First-principles data

When the reaction CH2CHCCH2O* → CHCHCCH2O* + H* on Ru(10-11) is calculated with r²SCAN+rVV10//rev-vdW-DF2 (remark: not checked against measurements), the reaction energy relative to isolated adsorbed species, without coadsorbate interactions is -0.28 eV.